## Ba<sub>3</sub>Hf<sub>2</sub>O<sub>7</sub> (space group I4/mmm, No. 139)
r2SCAN meta-GGA results
magnetization M: 0.00 μB per atom

## Cu<sub>3</sub>GaAl<sub>2</sub>O<sub>6</sub> (space group P-3m1, No. 164)
a fit to the RPA's screening (on r²SCAN's bands) results
screening wavenumber: 1.40 Å⁻¹